At the RPBE on r2SCAN geometries level, a single interstitial P atom in a-Ta36Si14N50 (relaxed from the largest voids, mean over sites) (remark: the same calculation in r2SCAN missed its lab check; a learned potential made the glass; the glass settled further at some sites; an estimate, as the glass settled further at some sites; single hops understate the barrier to diffusion) shows a solution energy at the easiest hop's saddle (against bulk P) of 1.65 eV.

At the r2SCAN on HSE06 geometries level, C on P's site next to P on In's site in zinc-blende InP [F-43m] (charge 0, spin 1/2, about Cs symmetry, nucleus: In with 1 C at 2.32 Å and 3 P at 2.58 to 2.61 Å, 5.98 Å from the atom with the most spin) (remark: the isotropic part lacks core polarization; in a test radical the isotropic part was over 25% off the all-electron value) shows an isotropic ¹¹⁵In hyperfine coupling a of 339 MHz and an axial ¹¹⁵In hyperfine coupling b (A∥ = a + 2b) of 8.43 MHz.

At the ωB97X-D3(BJ) level, the saddle point for the gas-phase Co(CH2CHCH2)(CO)3 + SiCl4 → CoCl(CO)3 + SiCl3CH2CHCH2 ligand-exchange reaction (singlet path, step 1 of 2) shows a magnitude of the imaginary frequency of 112 cm-1, a Co-Si distance (additional bond between the two reactants) of 2.55 Å, a Co-Si Mayer bond order (additional bond between the two reactants) of 0.46 and a total Hirshfeld charge on the first reactant's atoms of 0.05 e.

At the r2SCAN-D4//rev-vdW-DF2 level, solid Nd(ptac)3(bipy) (molecular crystal, space group P-1, 2 formula units per primitive cell) (remark: the same calculation in rev-vdW-DF2 missed its lab check on differences between like compounds) shows a static sublimation energy (no vibrations) of 196.6 kJ/mol, a sublimation enthalpy at 298 K (estimated as the static energy minus 2RT) of 191.6 kJ/mol and a D4 dispersion part of the static sublimation energy of 117.3 kJ/mol.

At the DD-PBE0 on HSE06 geometries level, Se_Si-Se_Si in elemental silicon-I (charge +1, spin 1/2, about D3d symmetry, nucleus: Si with 4 Si at 2.35 to 2.36 Å, 3.86 Å from the atom with the most spin, mean of 6 alike) (remark: probably depends on the cell's size; sensitive to the k-mesh; the isotropic part lacks core polarization) shows an isotropic ²⁹Si hyperfine coupling a of -13.6 MHz and an axial ²⁹Si hyperfine coupling b (A∥ = a + 2b) of -0.40 MHz.

At the ωB97M-V//ωB97X-D3(BJ) level, gaseous WClBr4 (name: tetrabromochlorotungsten) (remark: not checked against measurements; unsure, as CCSD(T) disagrees) shows a vertical ionization energy of 8.74 eV.

At the DFT (PBEsol) level, RP Sr5Hf4O13 (stress-free, space group Cmc21, the ideal Ruddlesden-Popper cell's axes a ≤ b, single domain at 0 K and fixed strain) (remark: not checked against measurements) shows a lowest principal static permittivity of 21.9, a middle principal static permittivity of 25.9 and a highest principal static permittivity of 31.8.

At the HSE06 ΔSCF on r2SCAN+rVV10 geometries level, a surface Ti atom (bonded to 5 O, and to O of the adsorbate; 0.9 Å below the adsorbate-free surface's top heavy atom; one of 2 alike) beside intact adsorbed acetylacetone (enol) on clean anatase TiO2(101) (coverage 0.86 per nm²) (remark: its calibration, in a metal, may not carry over; less sure, as electrons probably drifted into a level that the hole pulls down; less sure for a transition metal in a compound) shows a core-level Ti 2p3/2 binding energy (from the vacuum level of the adsorbate-free surface, calibrated to one measured line) of 463.52 eV.

According to DD-PBE0 on HSE06 geometries, H_i-Ga_Sn in rutile tin(IV) oxide (charge +1, spin 1/2, about C1 symmetry, nucleus: Ga with 6 O at 1.88 to 2.25 Å, part of the defect, 2.25 Å from the atom with the most spin) (remark: the isotropic part lacks core polarization) has an isotropic ⁶⁹Ga hyperfine coupling a of -18.3 MHz and an axial ⁶⁹Ga hyperfine coupling b (A∥ = a + 2b) of 0.36 MHz.

At the r2SCAN meta-GGA level, the point defect Re_Mg in ordered Mg0.25Zn0.75Se [#215] (an ordered alloy) (remark: the spin is unsure) shows a unpaired electrons (charge +3) of 2, a unpaired electrons (charge +2) of 1, a unpaired electrons (charge +1) of 0.0, a unpaired electrons (charge 0) of 5, a local moment on the Re atom (charge +3, in its PAW sphere) of 1.41 μB and a local moment on the Re atom (charge +2, in its PAW sphere) of 0.75 μB.

According to r2SCAN+rVV10//rev-vdW-DF2, Ir(CH2CHCH2)(CO)3* → Ir(CH2CHCH)(CO)3* + H* on Ir(111) precovered with 7.4 O/nm² (1.61 nm² cell) (remark: the same calculation in rev-vdW-DF2 missed its lab check on clean surfaces' barriers; the barrier may be far too high, as the path may not begin at the reactant's lowest pose) has an energy of the transition state relative to the gas-phase reactant of -2.03 eV.

According to harmonic transition-state theory on RPBE//rev-vdW-DF2, the elementary step Si2H6* → SiH3SiH2* + H* on the Si-precovered (7.6 per nm²) Si-terminated IrSi(011) surface, axes b < a < c (1.57 nm² cell) has a log10 of the backward rate constant in s⁻¹ (300 °C, per site at unit coverages) of 2.2 and a log10 of the reaction probability per collision from the gas (300 °C) of -8.0.

At the r2SCAN+rVV10 with HSE06 band edges + a hydrogenic model with r2SCAN's band mass level, the point defect Se_As in ordered AlSb0.5As0.5 [#115] (an ordered alloy, in the growth that favours it most, with chemical potentials relative to the elements of -1.65 eV for Se and -1.22 eV for As) (remark: not checked against measurements) shows a formation energy with Fermi level at valence band top (charge 0) of 0.80 eV.

At the PBEsol on HSE06 geometries level, V_Ge-Si_Ge in rutile germanium(IV) oxide [#136] (charge -2, spin 1, about C1 symmetry, nucleus: Si with 6 O at 1.76 to 1.81 Å, part of the defect, 5.4 Å from the atom with the most spin) shows a net spin on the atom (in its Voronoi cell) of -0.008 electrons.

According to HSE06 hybrid DFT, the point defect Pt_i in ordered ZnSe0.25S0.75 [#215] (an ordered alloy, with the pure elements as reservoirs) (remark: a lower state may be missing; a hybrid suits this metal reservoir poorly; not checked against measurements) has a formation energy with Fermi level in mid gap of 2.20 eV, a most stable charge with Fermi level in mid gap of 0.00 e, a formation energy with Fermi level at valence band top (charge +2) of 0.78 eV, a formation energy with Fermi level at valence band top (charge +1) of 1.48 eV and a formation energy with Fermi level at valence band top (charge 0) of 2.20 eV.

According to r2SCAN meta-GGA, Al on N's site in wurtzite AlN [P63mc] (net spin 2 μB at charge +2 and 3 μB at charge +1) (remark: such values missed their lab check) has an emission width at 0 K (electron capture at charge +2) of 0.47 eV and an emission width at 0 K (hole capture at charge +1) of 0.40 eV.

According to HSE06 hybrid DFT, O_i-H_i in baddeleyite-type hafnium(IV) oxide (net spin 0 μB at charge +1 and 1 μB at charge 0, in a metastable form at charge 0) (remark: a lower electronic state was found; one charge is never the lowest (negative U); the host also self-traps holes; such barriers missed their lab check, and real ones can be far lower) has a classical capture barrier from the configuration-coordinate curves (hole capture at charge 0) of 0.01 eV.

At the DFT (PBEsol) level, antipolar orthorhombic (Pbca) ZrO2 with La on 6.25% of the cation sites and F on 3.12% of the anion sites (stress-free, one quasi-random Zr30La2O62F2 cell) (remark: not checked against measurements) shows a shortest edge of the pseudocubic cell of 5.072 Å, a middle edge of the pseudocubic cell of 5.122 Å and a longest edge of the pseudocubic cell of 5.269 Å.

At the HISS level, Cl_O in amorphous In-Ga-Zn-O (In:Ga:Zn = 1:2:1) (at an O site originally bonded to Zn at 1.99 Å, In at 2.16 Å, Ga at 2.18 Å, In at 2.23 Å) (remark: a learned potential made the glass; not checked against measurements; one site in one model; may include the glass's own relaxation) shows a Fermi level, counted upwards from the conduction band minimum, at which the ion takes two electrons and parts into a neutral O vacancy and a distant ion (charge +1) of -0.43 eV.

According to r2SCAN+rVV10 on r2SCAN geometries, cleavage through a sheet of Se on Cu sites in the (100) plane of Cu [Fm-3m] (3.92 Se per nm² or 1 per 4 primitive cells of the plane, neutral cell, cut between atomic planes 1.79 Å apart) (remark: not checked against measurements) has a relaxed work of separation (both faces together) of 2.88 J/m².

At the r2SCAN ΔSCF level, the point defect Be_Ga in CuAu-I ordered In0.5Ga0.5As (In and Ga in alternate (001) planes (the real alloy is mostly random), charge -1, atom: As with 1 Be at 2.32 Å, 1 Ga at 2.47 Å and 2 In at 2.61 Å, 2.3 Å from the defect) (remark: such values missed their lab check; one k-point can split like atoms by about 0.3 eV) shows a core-level As 3d binding-energy shift (relative to the perfect crystal) of -0.41 eV, an initial-state part of the As 3d shift (relative to the perfect crystal) of -0.45 eV and a final-state (screening) part of the As 3d shift (relative to the perfect crystal) of 0.04 eV.

At the G0W0@ωB97X-D3(BJ)//ωB97X-D3(BJ) level, gaseous P(O)H (name: hydridooxophosphorus) shows a binding energy of occupied level 1 (counted from the highest, with levels of like energy grouped) of 10.4 eV, a binding energy of occupied level 2 (counted from the highest, with levels of like energy grouped) of 13.6 eV, a binding energy of occupied level 3 (counted from the highest, with levels of like energy grouped) of 15.0 eV and a binding energy of occupied level 4 (counted from the highest, with levels of like energy grouped) of 19.5 eV.

According to CCSD(T)//ωB97X-D3(BJ), vapor-phase TaCl4(OH) splitting into neutral TaCl4 and OH fragments (remark: not checked against measurements) has a bond dissociation energy at 0 K of 4.38 eV.

At the binary-encounter-Bethe (BEB) theory on G0W0 levels//ωB97X-D3(BJ) level, gaseous CoCp(CO)(NCMe) (name: (acetonitrile)(carbonyl)(cyclopentadienyl)cobalt) (remark: not checked against measurements; a ground state's spin is unsure) shows a total electron-impact ionization cross section at 50 eV of 25.1 Å², a total electron-impact ionization cross section at 70 eV of 27.0 Å², a total electron-impact ionization cross section at 100 eV of 27.0 Å², a total electron-impact ionization cross section at 200 eV of 22.6 Å², a total electron-impact ionization cross section at 500 eV of 14.0 Å² and a total electron-impact ionization cross section at 1000 eV of 8.70 Å².

At the HSE06 hybrid DFT level, the point defect K_i in ordered Ga0.75Al0.25P [#215] (an ordered alloy) (remark: this charge state isn't settled) shows a distance from the K atom to its nearest neighbour, P (charge -1) of 2.73 Å.

According to HSE06 hybrid DFT, Au on Mg's site in MgO [Fm-3m] (charge +1, spin 1, about Oh symmetry, nucleus: Au with 6 O at 2.17 Å, part of the defect and with the most spin) has a net spin on the atom (in its Voronoi cell) of 0.915 electrons, a net s spin on the atom (in its PAW sphere) of -0.026 electrons, a net p spin on the atom (in its PAW sphere) of -0.027 electrons and a net d spin on the atom (in its PAW sphere) of 0.948 electrons.

At the r2SCAN+rVV10//rev-vdW-DF2 level, the reaction CH2NH2* → CH2* + NH2* on Sc/Si-terminated ScSi(010) (axes c < a < b) (remark: the same calculation in rev-vdW-DF2 missed its lab check) shows an activation barrier from the adsorbed reactant of 1.26 eV.

At the optB86b-vdW on r2SCAN geometries level, Ti diffusing by the vacancy mechanism in metallic silver (Ag) [#225] (on Ag's site, paired with a vacancy of Ag) shows a magnetic moment of Ti (in the lowest state) of 0.66 μB.

At the rev-vdW-DF2 level, an ordered monolayer of the alkyne C20H38 (R-C≡CH → RCC* + ½ H2, R = octadecyl) on adsorbate-free Ta(110) surface (3.72 molecules per nm², 2 per cell) (remark: not checked against measurements) shows a reaction energy per molecule (from the uncoated surface and the gas, negative if favourable) of -5.40 eV, a reaction energy per area (from the uncoated surface and the gas, negative if favourable) of -20.1 eV/nm² and a work function of the uncoated surface of 5.05 eV.

At the ωB97M-V//r2SCAN+rVV10 level, the ligand transfer O* + SOF2 → O-SOF* + F*, which hands F to a top Si atom (originally bonded to 4 O) on amorphous SiO2 presenting 1.4 free OH per nm² (1.45 nm² cell) (remark: not checked against measurements; one patch of a glass that a learned potential made; the site is in a strained three-membered ring; the surface is metastable, as it has a lower form) shows an adsorption energy before reaction (negative if bound) of -0.49 eV and a reaction energy (from the separated reactants to the product) of -1.87 eV.

At the HSE06 on r2SCAN geometries level, an O atom (bonded to 1 In and 2 Ga; to 3 Ga without the defect; 2.91 Å from the defect) at an O vacancy holding one H (charge -1; as H on metal; the missing O was bonded to 1 In and 2 Ga; nearest metals In at 1.9 Å, Ga at 2.0 Å, Ga at 2.8 Å, Ga at 3.5 Å and Ga at 3.6 Å) in a-In-Ga-O (cation ratio In:Ga = 1:5) (remark: such values missed their lab check; a learned potential made the glass; it may ionize in a larger cell; metals trap two of the electrons, and in HSE06 such forms are almost never as stable as charge +1) shows a quadrupole coupling C_Q of ¹⁷O of 5.41 MHz.

At the binary-encounter-Bethe (BEB) theory on G0W0 levels//ωB97X-D3(BJ) level, gaseous VCl2 (name: vanadium dichloride) (remark: not checked against measurements) shows a total electron-impact ionization cross section at 10 eV of 0.0111 Å², a total electron-impact ionization cross section at 12 eV of 0.180 Å², a total electron-impact ionization cross section at 15 eV of 1.84 Å², a total electron-impact ionization cross section at 20 eV of 4.47 Å², a total electron-impact ionization cross section at 30 eV of 7.72 Å² and a total electron-impact ionization cross section at 50 eV of 10.2 Å².